Simulation summary

- BaRh3Ga2 in P6/mmm: DFT (r2SCAN) phonon energy below which half of the resistivity at 77 K lies 10 meV
- half-Heusler BiLiMg in F-43m: r2SCAN+rVV10 rms displacement along one axis at 0 K (Li) 0.099 Å, rms displacement along one axis at 0 K (Mg) 0.063 Å, rms displacement along one axis at 0 K (Bi) 0.037 Å
- B₇Mg in Imma: hybrid DFT (HSE06) electronic permittivity 8.17, refractive index 2.86, birefringence 0.064, reflectance below the gap 0.232, electronic polarisability 10.6 Å³ per formula unit
- CrO₆Sc₂V in R3: PBEsol+U largest shear thickness coupling k2 9.7 %, largest clamped film e31f 1.59 C/m², largest harvesting figure 16.3 GPa